Simulation summary

* Ti<sub>3</sub>Ru (Immm), -1% equibiaxial strain in (001): HSE06 theoretical bandgap energy 0.00 eV
* Au2MnZrSe4 (Fmm2): PBEsol ρ 7.026 g/cm³, ⟨d<sub>NN</sub>⟩ 2.509 Å, cell parameter a 8.409 Å, b lattice parameter 8.426 Å, cell length c 11.42 Å, Au-site bond length averaged over the 4 nearest neighbours 2.573 Å
* W<sub>5</sub>Mo (P4/mmm): HSE06 enthalpy of formation 0.00 eV atom⁻¹
* V<sub>5</sub>Si (Cmmm), under 3 GPa pressure: LDA density of electronic states g(E) within roughly 0.2 eV on either side of the Fermi level 0.992 states/eV per atom